DFT results

With PBE0@PBE, we obtain for cubic tricesium hexafluoroaluminate (-1% uniaxial strain along [110]) a calculated band gap of 9.58 eV.